Computed values

According to r²SCAN, an O atom (bonded to 1 In and 2 Ga; 3.40 Å from the defect) at interstitial H (charge +1; as a hydroxyl; nearest metals Ga at 2.3 Å, Ga at 2.6 Å, In at 2.7 Å, Ga at 2.9 Å and Ga at 3.1 Å) in underdense amorphous InGaZnO4 of density 4.75 g/cm³ (remark: such values missed their lab check; a learned potential made the glass; includes a lasting rearrangement of the glass) has a ¹⁷O C_Q of 6.13 MHz and an asymmetry parameter of the nuclear quadrupole interaction of 0.21.